First-principles data

At the LDA level, an indium-for-silver substitution in AgSn₅ in #69 (substituted fraction x = 1/4) shows a density of states N(E) averaged over approximately EF ± 0.4 eV of 0.486 states/eV per atom.

At the r²SCAN level, the (11-20) surface of In2Ga2PSb3 in R-3m (4.0 Å film) shows a mean NN distance of 2.673 Å, a z_max − z_min of the slab's atomic positions of 3.441 Å and a separation of the closest pair of atoms of 2.576 Å.

According to TM, HfCrRuAl in #216 has a calculated ε(lowest unoccupied) − ε(highest occupied) of 0.124 eV.

At the PBEsol level, a (112̄0)-oriented UHg₂ surface in #191 (10.1 Å thick film) shows a density of states N(E) averaged over approximately EF ± 0.2 eV of 1.931 states/eV per atom, a spin polarization P close to the Fermi level of 56.33 % and a largest single-site spin moment (m_max) of 2.622 μ_B.